Simulation summary

orthorhombic Ba3Au4Al4 (space group Immm) by r2SCAN → crystallographic density Dx 7.63 g/cm^3, energy relative to the most stable decomposition products 76 meV/atom, cohesive energy per atom 3.72 eV/atom, density of states at the Fermi level 0.64 per eV per atom
monoclinic ScTiO2(BO3) (space group Cc) by r2SCAN → crystallographic density Dx 3.75 g/cm^3, energy relative to the most stable decomposition products 33 meV/atom, cohesive energy per atom 6.90 eV/atom
high-pressure orthorhombic tungsten(IV) oxide by r2SCAN+U → crystallographic density Dx 10.94 g/cm^3 [experiment: WO2 (P21/c): density = 10.8 g/cm³]
tetragonal MgAs2P2 (space group P41212) by r2SCAN+rVV10 → crystallographic density Dx 3.68 g/cm^3, energy relative to the most stable decomposition products 34 meV/atom, cohesive energy per atom 3.32 eV/atom